Simulation summary

crystal & symmetry & system & method & remark & result \\
\hline
phoenicochroite (CrPb₂O₅) & - & +1.6% strain along [100], no Poisson relaxation & r2SCAN & - & E_strained − E_unstrained 1.106 meV/atom; axial stress under uniaxial loading (tensile positive) 1.333 GPa \\
SnGe3Si2N8 & Pm & +1.6% uniaxial strain along [100] & MACE-MPA-0 (machine-learned potential) & - & E_strained − E_unstrained 1.414 meV/atom; axial stress under uniaxial loading (tensile positive) 2.255 GPa \\
GaS & R3̄m & -3% uniaxial strain parallel to [11̄00] & r2SCAN & doubtful: it includes the strain energy of another functional's geometry & E_strained − E_unstrained 6.865 meV/atom \\
ordered W₀.₅Mo₀.₅SSe & Pm & -4.5% (001) biaxial strain, out-of-plane dimension fixed & SevenNet-l3i5+D3(BJ) (machine-learned potential) & - & E_strained − E_unstrained 64.16 meV/atom; half-trace of the in-plane stress tensor (compression negative) -13.92 GPa \\
RuCuAl₂ & Cmmm & biaxially strained by -0.5% in the (100) plane & PET-MAD-S 1.6 (machine-learned potential) & - & E_strained − E_unstrained 0.566 meV/atom; half-trace of the in-plane stress tensor (compression negative) -1.379 GPa \\
ordered CdSe₀.₅Te₀.₅ & P4̄m2 & biaxially strained by -1.6% in the (001) plane & PET-OMAD-S+D3(BJ) (machine-learned potential) & - & E_strained − E_unstrained 2.067 meV/atom; half-trace of the in-plane stress tensor (compression negative) -0.682 GPa \\
ordered Cd₀.₅Zn₀.₅SnO₃ & R3 & under +1.5% shear between [112̄0] and [0001] & MACE-MPA-0 (machine-learned potential) & - & E_strained − E_unstrained 0.158 meV/atom; tangential stress 0.265 GPa \\
FeAg & R3̄m & biaxially strained by +0.8% in the (101̄0) plane & EAM (force field) & - & E_strained − E_unstrained 1.137 meV/atom; half-trace of the in-plane stress tensor (compression negative) 1.517 GPa \\